Computed values

Calculations on a Ga atom (neighbours O at 1.81, 1.85 and 1.90 Å; H at 1.58 Å; nearest metal In at 2.95 Å; 1.58 Å from the defect) at an O vacancy holding one H (charge 0; as H on metal; the missing O was bonded to 1 In and 3 Ga; nearest metals Ga at 1.4 Å, Ga at 2.2 Å, In at 2.3 Å, Ga at 2.7 Å and Ga at 3.3 Å) in In-Ga-O in the amorphous phase (In:Ga at. ratio 1:2) with HSE06 on r2SCAN geometries (remark: not checked against measurements; a learned potential made the glass; it may ionize in a larger cell; this method's Ga and In couplings were 30 to 70% too small in two measured radicals; the isotropic part lacks core polarization; this form is never the stable one in HSE06) yield an isotropic ⁶⁹Ga hyperfine coupling of 854 MHz, a principal ⁶⁹Ga hyperfine value (smallest in size) of 826 MHz, a principal ⁶⁹Ga hyperfine value (middle in size) of 827 MHz and a principal ⁶⁹Ga hyperfine value (largest in size) of 909 MHz.
With rev-vdW-DF2//r2SCAN+rVV10, we obtain for the removal of one surface atom as RuBr4(g) on initially bare Ru(10-10), after adsorbing 8.7 Br per nm² (0.92 nm² cell) (remark: not checked against measurements; an upper bound; its electronic state is in doubt; r2SCAN+rVV10's magnetism here may be an artefact) a removal energy (at the easiest site found, with any ligands taken from the surface) of 8.35 eV.
Calculations on the gas-phase dissociative electron attachment e⁻ + Co(CF3)(CO)3 → Co(CF3)(CO)2⁻ + CO with r2SCAN-D4//ωB97X-D3(BJ) (remark: not checked against measurements; the double hybrid and the other functionals disagree; a ground state's spin is unsure) yield a thermochemical threshold energy at 0 K of -0.71 eV.
With RPBE//r2SCAN+rVV10, we obtain for the reaction Ni* + THF(g) → Ni(THF)* at the added Ni atom (originally bonded to 4 Cl) on (10-14) NiCl₂ with one additional NiCl₂ unit (1.44 nm² cell) (remark: not checked against measurements; its electronic state is in doubt) a reaction energy of the ligand's uptake of -0.29 eV.
Calculations on the reaction HI* + O* → OH* + I* on Si-terminated ZrSi2(021) (axes c < a < b) with r2SCAN+rVV10//rev-vdW-DF2 (remark: not checked against measurements) yield a reaction energy (each species adsorbed separately) of -1.65 eV.
Calculations on Na migration by the interstitial mechanism in Ti2AlN (space group P63/mmc) with DFT-r2SCAN yield a magnetic moment of Na (in the lowest state) of 0 μB, a relaxation volume (in the lowest state) of 17.3 Å³, a shortest Na-Al distance (in the lowest state) of 2.34 Å and a shortest Na-Ti distance (in the lowest state) of 2.49 Å.
With TASK on r2SCAN geometries, we obtain for InP (F-43m) with Tl on 3.12% of the In sites (6.1×10²⁰ cm⁻³) (periodic array of neutral dopants, at the undoped r2SCAN+rVV10 lattice, no spin-orbit coupling) (remark: not checked against measurements) a shift of the valence band edge on doping (aligned at the host's cores) of 0.016 eV, a spectral weight kept by the valence band edge of 100 %, a share of the valence band edge on Tl of 1.0 %, a shift of the conduction band edge on doping (aligned at the host's cores) of -0.094 eV, a spectral weight kept by the conduction band edge of 89 % and a share of the conduction band edge on Tl of 8.4 %.
With ωB97X-D3(BJ), we obtain for the TaBr₅·(CH₃)₃CNH₂ adduct preceding gas-phase protolysis to Ta((CH₃)₃CNH)Br₄ and HBr (singlet) a H-Br distance (bond that the reaction forms) of 2.83 Å and a H-Br Mayer bond order (bond that the reaction forms) of 0.00.
Calculations on the gas-phase dissociation Nb(SiMe3)Cl4⁻ → NbCl4 + SiMe3⁻ with ωB97M-V//ωB97X-D3(BJ) (remark: not checked against measurements) yield a dissociation energy at 0 K of 3.47 eV.
Calculations on a freestanding Hf₀.₅Zr₀.₅O₂ membrane with (101) faces and 5 cation layers, derived from the tetragonal P42/nmc polymorph (indexed on a 3.6 × 3.6 × 5.2 Å cell, Hf and Zr in alternate planes, with 2 H2O taken up on each face per 45 Å² cell) with LDA on r2SCAN+rVV10 geometries (remark: the same calculation in r2SCAN+rVV10 missed its lab check; it may have no barrier to the lower form; only metastable) yield a surface energy (mean of both faces, relative to the crystal and free H2O at 0 K) of 0.30 J/m².
With DD-r2SCAN, we obtain for sulfur incorporated on the phosphorus sublattice adjacent to magnesium incorporated on the gallium sublattice in gallium phosphide (in its lowest form at each charge) (remark: not checked against measurements) a lowest principal value of the elastic dipole (positive if it expands the crystal) (charge 0) of 3.4 eV, a middle principal value of the elastic dipole (positive if it expands the crystal) (charge 0) of 4.3 eV and a highest principal value of the elastic dipole (positive if it expands the crystal) (charge 0) of 4.3 eV.
With DFT-PBEsol, we obtain for the band of the bend of OH bonded to two Al (the highest in wavenumber of 3 such; one mode per cell) at the reacting site after the step O-SiMe3* + TiCl4 → O-TiCl3* + SiMe3Cl (earlier: SiMe3(NMe2) binds at O-H and loses NMe2 as HNMe2) on hydroxylated (0001) surface of α-Al₂O₃ at a bridging OH coverage of 15.3 nm⁻² (1.4 nm² cell) (remark: not checked against measurements; the product may have lower forms; rough, from few k-points) an infrared intensity (per cell, summed over both in-plane directions) of 280 km/mol.
Calculations on AlSb (space group F-43m) (in shear on (111) along [-1-12], other stresses relaxed) with RPBE (remark: the same calculation in r2SCAN missed its lab check) yield an ideal shear strength (first peak of the true stress) of 6.47 GPa.
With ωB97M-V/SMD//B3LYP-D4, we obtain for the aqueous cleavage of the Ti-N bond of TiF3-NHTi(OH)3 (a cluster model of the oxidised surface of a nitride of Ti) by HF2⁻ (3 further explicit waters, etchant at 1 mol/L, a path on which the metal first binds the new group) (remark: this method missed its lab check; the metal has fewer neighbors than in many solids, so may react far more easily than its film; the metal may hold too few waters; ωB97M-V's barriers on metals are below measured ones; forms with a further bridge, which can be much lower, were left out) a gas-phase electronic part of the Gibbs energy barrier at 25 °C of 31.1 kJ/mol, a continuum solvation part of the Gibbs energy barrier at 25 °C of 22.5 kJ/mol, a zero-point part of the Gibbs energy barrier at 25 °C of -5.3 kJ/mol, a thermal enthalpy part of the Gibbs energy barrier at 25 °C of -1.2 kJ/mol and an entropic (-TΔS) part of the Gibbs energy barrier at 25 °C of 2.2 kJ/mol.
Calculations on lithium incorporated on the gallium sublattice adjacent to iron incorporated on the gallium sublattice in beta-gallium oxide (charge -1, spin 2, on the Ga site with 4 O at a mean 1.84 Å and the Ga site with 6 O at a mean 2.00 Å, about C1 symmetry, nucleus: O with 1 Fe at 1.70 Å, 1 Ga at 2.03 Å and 1 Li at 2.09 Å, 1.7 Å from the atom with the most spin) with DFT-HSE06 yield an isotropic ¹⁷O hyperfine coupling a of -8.76 MHz, an axial ¹⁷O hyperfine coupling b (A∥ = a + 2b) of 12.5 MHz, a quadrupole coupling eQVzz/h of ¹⁷O of -7.65 MHz, a field-gradient asymmetry η of 0.35, a net spin on the atom (in its Voronoi cell) of 0.081 electrons and a net s spin on the atom (in its PAW sphere) of 0.004 electrons.
Calculations on the gas-phase dissociative ionization e⁻ + GeCl2(NMe2) → GeCl2 + NMe2⁺ (rearranged) + 2 e⁻ with B2GP-PLYP-D3(BJ)//ωB97X-D3(BJ) (remark: not checked against measurements) yield a thermochemical threshold energy at 0 K of 7.04 eV.
With DFT-HSE06, we obtain for strontium incorporated on the molybdenum sublattice in 3R-molybdenum disulfide (remark: a further charge may be stable) a highest stable charge of 0.00 e.
With r2SCAN ΔSCF, we obtain for a Si atom (bonded to 3 O at 1.65 to 1.67 Å and 1 N at 1.65 Å; bonded to the added N; 5.4 Å into the amorphous SiO2 from the electrode's outer plane) at N on O's site (4.4 Å into the amorphous SiO2 from the electrode's outer plane) in a stack of a-SiO₂ between two Ru(0001) contacts (1.1 extra O/nm²) (remark: atoms' shifts narrowly missed their lab check; one small model of the interface; the frozen core made Si's shifts 12% too large in test molecules) a core-level Si 2p binding-energy shift (relative to the same atom without the defect) of -2.77 eV.
Calculations on AlCl2F adsorbed on Al-terminated D023-ZrAl3(110) with detailed balance with unit sticking on RPBE//rev-vdW-DF2 (remark: the same calculation in rev-vdW-DF2 missed its lab check on binding energies) yield a log10 of the desorption rate constant in s⁻¹ (200 °C) of 1.4, a log10 of the desorption rate constant in s⁻¹ (300 °C) of 4.1 and a log10 of the desorption rate constant in s⁻¹ (400 °C) of 5.9.
Calculations on rhodium incorporated on the germanium sublattice in cristobalite-like germanium diselenide (space group I-42d, #122) (with the pure elements as reservoirs) with r2SCAN+rVV10 with HSE06 band edges (remark: not checked against measurements) yield a formation energy with Fermi level in mid gap of 1.42 eV and a most stable charge with Fermi level in mid gap of -1 e.
With DFT-r2SCAN, we obtain for GaAlAs2 (P-4m2) with Mg on 3.12% of the Ga sites (3.4×10²⁰ cm⁻³) (ordered alloy, periodic array of neutral dopants, at the undoped r2SCAN lattice, no spin-orbit coupling) (remark: the same calculation in HSE06 missed its lab check) a calculated change in the band gap (undoped host with as many holes in jellium) of 0.007 eV, a rise of the absorption edge (undoped host with as many holes in jellium) of 0.173 eV, an optical effective mass (undoped host with as many holes in jellium) of 0.469 m_e and a unscreened plasma energy (undoped host with as many holes in jellium) of 1.00 eV.
With DFT-r2SCAN, we obtain for a periodically ordered alloy containing 1 Zn_Cu per 16 Cu lattice sites in copper (space group Fm-3m, #225) (neutral Cu15Zn cell of symmetry Im-3m) a mean lattice constant a (of the host's cell) of 3.586 Å.
Calculations on a surface Hf atom (bonded to 7 O, and to N of the adsorbate; 1.3 Å below the adsorbate-free surface's top heavy atom) beside intact adsorbed N2H4 on HfO₂(001) (monoclinic, hydroxylated, bridging OH at 7.6 nm⁻²) (coverage 0.95 per nm²) with PBEsol ΔSCF on r2SCAN+rVV10 geometries (remark: its lab check passed, but had no case like this; its calibration, in a metal, may not carry over; less sure for a transition metal in a compound) yield a core-level Hf 4f7/2 binding energy (from the vacuum level of the adsorbate-free surface, calibrated to one measured line) of 21.23 eV.
With HSE06 on r2SCAN geometries, we obtain for an excess Ni atom dissolved in P-doped SiO2 glass with P:Si of 1:8 (Fermi level at mid-gap) (remark: not checked against measurements; the glass is a bond-switching model) a most stable charge state of 1 e.
Calculations on the removal of one surface atom as H2O(g) on fluorinated anatase TiO₂(001) with 4.7 terminal F per nm², after adsorption of 3.1 HF per nm² (1.28 nm² cell) with rev-vdW-DF2//r2SCAN+rVV10 (remark: not checked against measurements; a rebuilt layer, which a real surface needn't reach; an upper bound) yield a removal energy (at the easiest site found, with any ligands taken from the surface) of 1.03 eV.
Calculations on an O atom (bonded to 4 In at 2.15 to 2.36 Å) in In-Ga-O in the amorphous phase (In:Ga at. ratio 2:1) (defect-free, quenched sample 4) with r2SCAN with semicore states (remark: such values missed their lab check; a learned potential made the glass) yield a quadrupole coupling C_Q of ¹⁷O of 2.63 MHz.
Calculations on palladium at an interstitial site in ordered GeSe₀.₇₅S₀.₂₅ (space group P-1, #2) (an ordered alloy) with DFT-HSE06 (remark: a lower state may be missing; less sure for a partly filled d or f shell; a charge may not be stable; this method missed its lab check) yield a transition level above valence band (+2/+1) of 0.23 eV, a transition level below conduction band (+2/+1) of 1.24 eV, a transition level above valence band (+1/0) of 0.33 eV and a transition level below conduction band (+1/0) of 1.14 eV.
Calculations on the gas-phase addition WOF4 + SiCl(CH3)3 → W(Si(CH3)3(O))ClF4 with ωB97M-V//ωB97X-D3(BJ) (remark: not checked against measurements) yield a reaction enthalpy at 298 K of -43.5 kJ/mol, a Gibbs energy of reaction at 100 °C and 1 bar of 15.4 kJ/mol, a Gibbs energy of reaction at 200 °C and 1 bar of 32.2 kJ/mol, a Gibbs energy of reaction at 300 °C and 1 bar of 49.0 kJ/mol and a Gibbs energy of reaction at 400 °C and 1 bar of 65.8 kJ/mol.
Calculations on atomic Al adsorbed on Al/Co-terminated CoAl(110) precovered with 7.7 Al(CH3) per nm² (0.91 nm² cell) with rev-vdW-DF2 yield a work function change on adsorption of 0.08 eV and a highest harmonic wavenumber of the adsorbate of 286 cm-1.
Calculations on the reaction Ru(Me-amd)2* + H* → Ru(Me-amd)* + HMe-amd* on Al/Ru-terminated RuAl(110) (HMe-amd: N,N'-dimethylacetamidine, Me-amd: N,N'-dimethylacetamidinate) with optB88-vdW//rev-vdW-DF2 (remark: this method puts whole depositions too far uphill) yield a reaction energy (each species adsorbed separately) of 0.81 eV.
Calculations on the band of the Mo-O stretch of O bonded to C and three Mo (the higher in wavenumber of 2 such; one mode per cell) at the reacting site before the step OMe* → H2C=O* + H* (earlier: OMe is adsorbed alone) on bare Mo(110) (1.1 nm² cell) with rev-vdW-DF2 (remark: not checked against measurements) yield an infrared intensity (per cell, field normal to the surface) of 0.0 km/mol.
With BEEF-vdW on rescaled rev-vdW-DF2 geometries, we obtain for surfaceward diffusion of O at C49-TiSi₂(021) (Si termination) (axes a < c < b, 1.2 O atoms/nm², from its most stable site up to 2.37 Å deep to that on the surface) (remark: not checked against measurements; the real surface would probably be partly covered by its own adatoms; metastable, as a structure with a displaced host atom lies lower; the saddle leads to a state with a displaced host atom) an overall barrier (without zero-point energy) of 0.31 eV.